Within MGGAC, VHfS3Se (P3m1) is found to have a net spin moment of 0.17 μ_B/atom.